Calculated properties

compound; method; remark; result
adsorbed W monomer on compressively strained Cu(100) (3%, biaxial); PBEsol; "not checked against measurements; the adatom is metastable, as it's lower once it enters or rearranges the surface; functionals disagree on its spin"; "Ea for hopping along the fast-diffusion direction 0.756 eV; E_exch, barrier for swapping with a top-layer atom 0.634 eV"
single Co adatom on the Ru(0001) surface alloy with 25 at.% Cr in the outermost layer; PBEsol; "not checked against measurements; the added element's arrangement is assumed"; Ea for hopping along the fast-diffusion direction 0.402 eV